First-principles data

Calculations on the aqueous oxidation of the Ge-Si bond of Ge(SiH3)(OH)2-SiH3 (a cluster model of SiGe) by HO2⁻ (2 further explicit waters, etchant at 1 mol/L, multistep oxidation) with B3LYP-D4/C-PCM (remark: this method missed its lab check; ωB97M-V's barriers for Ge and SiGe are far above those from measured etch rates) yield a free-energy increase ΔG at 25 °C between the two states identified by ωB97M-V as setting the barrier of 53.9 kJ mol⁻¹.
With B3LYP-D4/C-PCM, we obtain for Ti-N bond rupture in aqueous solution for the cluster Ti(OH)3-NH2 (model of the oxidized Ti nitride surface) attacked by HO2⁻ with its O-O bond left intact (3 extra explicit H2O, [etchant] = 1 M, incoming ligand coordinates to the metal first) (remark: this method missed its lab check; the metal has fewer neighbors than in many solids, so may react far more easily than its film; the metal may hold too few waters; ωB97M-V's barriers on metals are below measured ones) a free-energy increase ΔG at 25 °C between the two states identified by ωB97M-V as setting the barrier of 26.7 kJ mol⁻¹.
Calculations on the aqueous cleavage of the Si-O bond of SiF3-OSiH3 (a cluster model of SiO2) by F⁻ (6 further explicit waters, etchant at 1 mol/L, associative path) with B3LYP-D4/C-PCM (remark: this method missed its lab check) yield a free-energy increase ΔG at 25 °C between the two states identified by ωB97M-V as setting the barrier of 34.4 kJ mol⁻¹.
Calculations on the aqueous cleavage of the Hf-O bond of Hf(OSiH3)2(OH)-OSiH3 (a cluster model of a silicate of Hf) by water (microsolvated by 3 additional waters, hydrolysis in pure water) with B3LYP-D4/C-PCM (remark: this method missed its lab check; the metal has fewer neighbors than in many solids, so may react far more easily than its film; the metal may hold too few waters; ωB97M-V's barriers on metals are below measured ones; forms with a further bridge, which can be much lower, were left out) yield a free-energy increase ΔG at 25 °C between the two states identified by ωB97M-V as setting the barrier of 48.4 kJ mol⁻¹.
With B3LYP-D4/C-PCM, we obtain for rupture of the Si-O bond of Si(OH)2-O in cyclic Si(OH)2O(SiH2O)4 by H2PO4⁻ in water, Si(OH)2O(SiH2O)4 serving as a cluster model of SiO2 (3 extra explicit H2O, [etchant] = 1 M, associative pathway) (remark: this method missed its lab check) a free-energy increase ΔG at 25 °C between the two states identified by ωB97M-V as setting the barrier of 54.7 kJ mol⁻¹.